DFT results

Within HSE06 hybrid DFT, the complex formed by a N interstitial and a N interstitial in 4H-silicon carbide (4H polytype, charge -1, spin 1/2, about C1 symmetry, nucleus: C with 4 Si at 1.83 to 1.96 Å, 2.3 Å from the atom with the most spin) (remark: this charge is never the stable one) is found to have an isotropic HFCC for ¹³C of 77.7 MHz, a b(¹³C) (where A∥ = a + 2b) of 11.5 MHz, a spin density integrated over the atom's Voronoi cell of 0.117 electrons, a local s-channel spin population (PAW-sphere projection) of 0.013 electrons and a p-orbital spin population in the atom's PAW sphere of 0.065 electrons.